Calculated properties

Ti(CH3)_ads → Ti(CH2)_ads + H_ads on silicon-terminated TiSi2(111) with the C54 structure | harmonic transition-state theory on r2SCAN+rVV10//rev-vdW-DF2 (remark: the same calculation in rev-vdW-DF2 missed its lab check on barriers; the barrier may be too low, as DFT didn't follow the whole path) | 200 °C forward rate constant, log10(k/s⁻¹) -1.6 | 300 °C forward rate constant, log10(k/s⁻¹) 0.6 | 400 °C forward rate constant, log10(k/s⁻¹) 2.2 | log10(k_rev/s⁻¹) at 300 °C, per site at unit coverages 3.5
elementary step CH3CC* + * → CH2CC* + H* on Ru(0001) | RPBE//rev-vdW-DF2 | barrier height from the adsorbed reactant to the transition state 0.92 eV
zinc-blende AlP [F-43m], Si on P's site, charge -1, no free-carrier scattering, 1e20 defects/cm³ | HSE06 (partly with r2SCAN force constants) + T-matrix and Boltzmann transport (remark: the same calculation in r2SCAN missed its lab check on dopants that give free carriers; the change in the bonds probably reaches beyond the atoms calculated) | average phonon-defect scattering rate at 1 THz due to the mass difference only 0.00038 ns⁻¹ | average phonon-defect scattering rate at 1.5 THz due to the mass difference only 0.0021 ns⁻¹ | average phonon-defect scattering rate at 2 THz due to the mass difference only 0.0075 ns⁻¹ | average phonon-defect scattering rate at 3 THz due to the mass difference only 0.060 ns⁻¹ | average phonon-defect scattering rate at 4 THz due to the mass difference only 0.31 ns⁻¹ | average phonon-defect scattering rate at 6 THz due to the mass difference only 0.45 ns⁻¹
glassy HfAl2O5, one He atom, at one cell's lowest site, centred 2.28 Å from the nearest atom of the undisturbed glass, closest contact He to O 2.36 Å, at rest | r2SCAN+rVV10 (remark: a learned potential made the glass) | Bader charge on He -0.03 e | maximum atomic displacement of the glass 0.08 angstrom | E_strain (glass) 0.02 eV